{"formula": "F4Na2Pd", "sg": "P21/c", "case": "(100) surface plane, outermost layer Na, subsurface 2 F, from the bulk band edges", "xc": "HSE06", "ionization energy [eV]": 6.04}
{"formula": "Mg2O3Zn", "sg": "P-3m1", "case": "(10-10) surface plane, outermost layer O (out of MgO), subsurface Mg (out of MgO) and ZnO, from the bulk band edges", "xc": "HSE06", "ionization energy [eV]": 8.85}
{"formula": "SnGe2Si", "sg": "I-42d", "case": "(101) surface, ending in half a plane of Ge over Sn, from the bulk band edges", "xc": "r2SCAN", "ionization energy [eV]": 4.43}
{"formula": "SiO2 (silicon dioxide)", "sg": "C2/m", "case": "(130) surface plane, outermost layer O, subsurface Si, from the bulk band edges", "lab value": "SiO2 (amorphous): ionisation energy = 9.4 eV", "xc": "HSE06", "ionization energy [eV]": 9.44}
{"formula": "β-N2SZr2", "case": "(10-12) surface plane, outermost layer Zr, subsurface N, from the bulk band edges", "xc": "HSE06", "ionization energy [eV]": 3.75}
{"formula": "CaSb2SrZn", "sg": "Cmc21", "case": "(010) surface plane, outermost layer Sr, subsurface Sb, from the bulk band edges", "xc": "HSE06", "ionization energy [eV]": 2.67}
{"formula": "Sr2P4O12·6H2O", "sg": "P-1", "case": "(100) surface plane, outermost layer Sr, subsurface O, from the bulk band edges", "xc": "r2SCAN", "ionization energy [eV]": 7.10}
{"formula": "C12H12CdI2N6", "sg": "P-1", "case": "(11-1) surface, ending in 2 H over 2 H and C2I, from the bulk band edges", "xc": "r2SCAN+rVV10", "ionization energy [eV]": 5.90}
{"formula": "O5PdSe2", "sg": "C2/c", "case": "(100) surface plane, outermost layer Se, subsurface 2 O, from the bulk band edges", "xc": "HSE06", "ionization energy [eV]": 6.45}
{"formula": "V5S8 (pentavanadium octasulfide)", "sg": "C2/m", "case": "(11-1) surface plane, outermost layer S, subsurface S and V, from the bulk band edges", "xc": "r2SCAN", "ionization energy [eV]": 5.56}
{"formula": "As2CaZn2", "sg": "P-3m1", "case": "(10-11) surface plane, outermost layer Zn, subsurface As, from the bulk band edges", "xc": "r2SCAN", "ionization energy [eV]": 3.92}
{"formula": "Mn(H2PO4)2·2H2O", "sg": "P21/c", "case": "(011) surface plane, outermost layer half a plane of H4O2, subsurface O, PO, H, HO, O, half a plane of H4O2 and H, from the bulk band edges", "xc": "HSE06", "ionization energy [eV]": 6.19}
{"formula": "As4Ga2MgSi", "sg": "I-42m", "case": "(102) surface plane, outermost layer As4Ga2MgSi, subsurface As4Ga2MgSi, from the bulk band edges", "xc": "HSE06", "ionization energy [eV]": 5.48}
{"formula": "BiO6Ru2", "sg": "P-31m", "case": "(10-11) surface plane, outermost layer O, subsurface O and Ru, from the bulk band edges", "xc": "r2SCAN", "ionization energy [eV]": 5.93}
{"formula": "Ag3InAl2Se6", "sg": "I-4", "case": "(103) surface, ending in 3 Ag over Se, from the bulk band edges", "xc": "r2SCAN+rVV10", "ionization energy [eV]": 5.75}
{"formula": "CuIrF6", "sg": "P-1", "case": "(010) surface, ending in F over 2 F, from the bulk band edges", "xc": "HSE06", "ionization energy [eV]": 8.92}